missing O atom near the interface of a GeO₂ film on Ge(110), 4.4 Å into the amorphous GeO2 from interface 1, at a site bonded to 2 Ge by HISS (remark: one site in one model; a metastable level in HSE06; the same calculation in HSE06 missed its lab check) → E_t − E_v (+2/+1), Ge 0.22 eV